{"formula": "La4AsP3", "sg": "Pm-3m", "xc": "HSE06", "computed VBM–CBM gap [eV]": 0.08}
{"formula": "CuKSe", "sg": "P6_3/mmc, #194", "xc": "r²SCAN+rVV10", "computed VBM–CBM gap [eV]": 0.64}
{"formula": "Ag2Li2Mg4Si3", "sg": "Immm, #71", "xc": "r²SCAN", "computed VBM–CBM gap [eV]": 0.00}
{"formula": "Pd2Se3Te4", "sg": "R3, #146", "xc": "r²SCAN+rVV10", "computed VBM–CBM gap [eV]": 0.00}
{"formula": "Hg3(BO3)2 (mercury(II) orthoborate)", "sg": "R-3c, #167", "xc": "HSE06", "computed VBM–CBM gap [eV]": 4.07}
{"formula": "F4Na3O2V", "sg": "P1, #1", "case": "no spin", "xc": "r²SCAN+rVV10", "computed VBM–CBM gap [eV]": 2.84}
{"formula": "YSc2Se3Cl3", "sg": "P2/c", "xc": "DD-r²SCANH with spin-orbit coupling", "computed VBM–CBM gap [eV]": 3.12}
{"formula": "Na3TlF6", "sg": "P21/c", "xc": "r²SCAN", "computed VBM–CBM gap [eV]": 4.26}
{"formula": "Br6CrMnRb2", "sg": "I4/m, #87", "xc": "r²SCAN+U+rVV10", "computed VBM–CBM gap [eV]": 1.31}
{"formula": "AsBrMg2", "sg": "I-42d, #122", "xc": "HSE06+D3", "computed VBM–CBM gap [eV]": 2.36}
{"formula": "B2O6Tl2Zr", "sg": "R-3m, #166", "xc": "HSE06", "computed VBM–CBM gap [eV]": 4.81}
{"formula": "hexagonal CsAlF4", "sg": "P-62m", "xc": "HSE06", "computed VBM–CBM gap [eV]": 9.18}